Simulation summary

r2SCAN+D3(BJ) run on Sr-Ti-Pt-Al compound SrTiPt2Al in I-4m2, neutral Al monovacancy, supercell size: 25 atoms finished: electronic DOS in a window of about ±0.4 eV centered on the Fermi energy = 0.824 states/eV per atom
HSE06 run on Zr6RhAs2 in P31m, neutral As-on-Zr antisite (14-fold site), 27-atom cell finished: electronic DOS in a window of about ±0.4 eV centered on the Fermi energy = 0.530 states/eV per atom
AM05 run on Hf-Pt-Ni compound Hf2Pt3Ni3 in P6_3/mmc, neutral Pt monovacancy, supercell size: 48 atoms finished: electronic DOS in a window of about ±0.4 eV centered on the Fermi energy = 0.242 states/eV per atom
PBEsol run on NiAs-type SnCu in P63/mmc, Ag substituting for Sn, 1 in 16 finished: electronic DOS in a window of about ±0.4 eV centered on the Fermi energy = 0.319 states/eV per atom
PBEsol run on Sr18Al17SnSi36 (strontium aluminum tin silicide) in R3m finished: electronic DOS in a window of about ±0.4 eV centered on the Fermi energy = 0.236 states/eV per atom
mBEEF run on GaGe2Sb in I-42d, neutral Sb monovacancy, supercell size: 32 atoms finished: electronic DOS in a window of about ±0.4 eV centered on the Fermi energy = 0.183 states/eV per atom
HISS run on D0c AlPt3 finished: electronic DOS in a window of about ±0.4 eV centered on the Fermi energy = 0.368 states/eV per atom
PBEsol run on Ba3ZrCr2O9 in P-3m1, neutral H interstitial, 30-atom cell finished: electronic DOS in a window of about ±0.4 eV centered on the Fermi energy = 0.326 states/eV per atom, degree of spin polarisation around E_F = 95.37 %, total magnetization of the cell = 9 μ_B, largest atomic spin magnetic moment = 1.851 μ_B
LDA run on Ti2AlC MAX phase in P63/mmc, Y substituting for Ti, 1 in 16 finished: electronic DOS in a window of about ±0.4 eV centered on the Fermi energy = 0.482 states/eV per atom
PBEsol run on Y5Te (yttrium telluride) in P4/mmm, Br replacing Te, substitution level 1/4 finished: electronic DOS in a window of about ±0.4 eV centered on the Fermi energy = 1.309 states/eV per atom
PBEsol run on Fe-Co-Pt-Ni compound Fe3Co2Pt3Ni4 in Pm finished: electronic DOS in a window of about ±0.4 eV centered on the Fermi energy = 0.858 states/eV per atom, degree of spin polarisation around E_F = -43.94 %, largest atomic spin magnetic moment = 2.916 μ_B
r2SCAN run on Ba2ScPd4Sb3 in C222, Sr substituting for Ba, 1 in 6 finished: electronic DOS in a window of about ±0.4 eV centered on the Fermi energy = 0.531 states/eV per atom
HSE06 run on Ba3Ca in Fm-3m finished: electronic DOS in a window of about ±0.4 eV centered on the Fermi energy = 1.271 states/eV per atom
AM05 run on ZrNi2Si2 (zirconium nickel silicide) in I4/mmm finished: electronic DOS in a window of about ±0.4 eV centered on the Fermi energy = 0.607 states/eV per atom
r2SCAN+D3(BJ)-ATM run on Ti3Se4 (titanium selenide) in P6_3/m, N replacing Se (6-fold site), substitution level 1/16 (remark: doubtful: the average over energy may be far from the value at the Fermi level itself, and can even change the other way) finished: electronic DOS in a window of about ±0.4 eV centered on the Fermi energy = 0.563 states/eV per atom
HSE06 run on Y2PtNi3Si4 (yttrium platinum nickel silicide) in P-4m2, neutral Pt-on-Si antisite (site 1 of 3), supercell size: 30 atoms finished: electronic DOS in a window of about ±0.4 eV centered on the Fermi energy = 0.423 states/eV per atom
LDA run on L21-AlNi2Ti finished: electronic DOS in a window of about ±0.4 eV centered on the Fermi energy = 0.766 states/eV per atom
HSE06 run on ordered Hf0.8Ti0.2C in I4/m, Sc replacing Ti, substitution level 1/4 finished: electronic DOS in a window of about ±0.4 eV centered on the Fermi energy = 0.120 states/eV per atom
HSE06 run on Pd3Te8 (palladium telluride) in R-3, Sn replacing Pd, substitution level 1/9 finished: electronic DOS in a window of about ±0.4 eV centered on the Fermi energy = 0.439 states/eV per atom
r2SCAN run on Lu-Pt-Al compound LuPtAl in Pnma, neutral interstitial C, supercell size: 24 atoms finished: electronic DOS in a window of about ±0.4 eV centered on the Fermi energy = 0.422 states/eV per atom
r2SCAN+rVV10 run on Y-Ni-Cu compound Y2Ni3Cu in P6_3/mmc finished: electronic DOS in a window of about ±0.4 eV centered on the Fermi energy = 0.565 states/eV per atom
HSE06 run on YNiP (yttrium nickel phosphide) in P6_3/mmc, neutral interstitial C, supercell size: 36 atoms finished: electronic DOS in a window of about ±0.4 eV centered on the Fermi energy = 0.337 states/eV per atom
PBEsol run on VMoSb4 (vanadium molybdenum antimonide) in Cm, Nb replacing Mo, substitution level 1/6 finished: electronic DOS in a window of about ±0.4 eV centered on the Fermi energy = 0.497 states/eV per atom
r2SCAN run on RuNi2Pt3 in Amm2 finished: electronic DOS in a window of about ±0.4 eV centered on the Fermi energy = 1.009 states/eV per atom, degree of spin polarisation around E_F = -22.89 %, largest atomic spin magnetic moment = 1.462 μ_B